HSE06 gives As substituting for Ir in Cs2KIrBr6 in Fm-3m (1 in 4) a calculated widest gap near the Fermi level of 3.026 eV and a calculated gap between filled and empty levels of 3.026 eV.
TASK gives SnPtS4 in P2/m a hole mass (harmonic mean over directions) of 0.902 m_e.
PBEsol predicts that a neutral Pt-on-vanadium antisite (Pt_V) (site 2 of 2) in V2Ir3Pt3 in P-6m2, no. 187 (supercell size: 24 atoms) has a density of states within about 0.4 eV of the Fermi level of 0.930 states/eV per atom.
r2SCAN gives EuCa2SnPb3 in C2/c, no. 15 a volume of 32.6 Å³ per atom.
PBEsol gives a neutral O interstitial defect (O_i) in IrCo6Ni in P-6m2, no. 187 (24-atom cell, chemical potentials of the pure elements) a formation energy of 0.50 eV.
rev-vdW-DF2 gives Bi3Se4 in R-3m, no. 166 a density of states within about 0.4 eV of the Fermi level of 0.405 states/eV per atom.
HSE06 gives a neutral Rh interstitial (Rh_i) in BaRhBiO6 in P312, no. 149 (supercell size: 27 atoms) a calculated gap between filled and empty levels of 0.958 eV, a net spin moment of the cell of 3 μB and a largest spin moment on one atom of 0.615 μB.
HSE06 gives a Zn-on-Ga substitution (Zn_Ga) in Mg3Ni2Ga in Fd-3m, no. 227 (1 of 4 replaced) a density of states within about 0.4 eV of the Fermi level of 0.347 states/eV per atom.
HSE06 gives a neutral Te vacancy in BaIn2Te4 in P4/nbm (28-atom cell) a calculated widest gap near the Fermi level of 1.400 eV and a calculated gap between filled and empty levels of 1.400 eV.
PBEsol predicts that the (100) surface of ThPt2 in I4/mmm, no. 139 (film 8.3 angstroms in thickness) has a work function of 4.00 eV.
LDA gives Fe7Ir in I4/mmm, no. 139 a density of states within about 0.4 eV of the Fermi level of 1.006 states/eV per atom, a spin polarisation near the Fermi level of 13.65 % and a largest spin moment on one atom of 2.414 μB.
PBEsol predicts that a neutral W vacancy defect (Vac_W) in Ta6WC7 in C2/m, no. 12 (supercell size: 56 atoms) has a density of states within about 0.4 eV of the Fermi level of 0.306 states/eV per atom.
SOGGA predicts that A15 V3Sn in Pm-3n has a density of states within about 0.4 eV of the Fermi level of 1.386 states/eV per atom.
r2SCAN+rVV10 predicts that AuAg12Sn6 in R-3 has a density of states within about 0.4 eV of the Fermi level of 0.293 states/eV per atom.
BEEF-vdW predicts that the (100) surface of YZnNiGe2 in I-4m2, no. 119 (film 4.0 angstroms in thickness) (remark: doubtful: it includes the strain energy of another functional's geometry) has a surface energy of 1.15 J/m².
HSE06+D3(BJ) gives a freestanding sheet of In6TeS2Se3 in Cm, no. 8 (2-layer-thick film) an electron effective mass of 0.18 electron masses.
LDA gives an As-on-Ge substitution (As_Ge) in ScGe in Cmcm, no. 63 (25% As substitution) a density of states within about 0.4 eV of the Fermi level of 0.434 states/eV per atom.
SCAN+rVV10 gives CsTaSBr4 in C2, no. 5 (remark: doubtful: it includes the strain energy of another functional's geometry) a formation energy of -1.51 eV per atom.
PET-MAD-S 1.6 (machine-learned potential) gives RhPt5 in Cmmm, no. 65 a lowest optical phonon at the zone centre (negative if imaginary) of 95.99 cm⁻¹.
r2SCAN+D4 gives the (11-20) surface of Cd2HgZn2Se5 in R3m (8.3 Å film) (remark: doubtful: it includes the strain energy of another functional's geometry) a surface energy of 0.38 J/m².
r2SCAN+SOC gives the (11-20) surface of BaLaPd2P2 in P-3m1, no. 164 (film 8.4 angstroms in thickness) (remark: doubtful) a density of states within about 0.2 eV of the Fermi level of 0.610 states/eV per atom.
PET-MAD-S 1.6 (machine-learned potential) gives Pt4AgCu5 in P4/mmm an elastic constant C44 of 89.51 GPa, a Poisson's ratio (Hill average) of 0.337, a longitudinal speed of sound in a polycrystal of 4.118 km/s, a transverse speed of sound in a polycrystal of 2.043 km/s and an elastic Debye temperature of 285.4 K.
optB86b-vdW predicts that Ba3Sr3Ir3Al2Ga in Cm, no. 8 has a density of states within about 0.4 eV of the Fermi level of 0.837 states/eV per atom.
r2SCAN predicts that Ag2GaBSe4 in I-4 has a lattice constant a of 5.881 Å and a lattice constant c of 10.16 Å.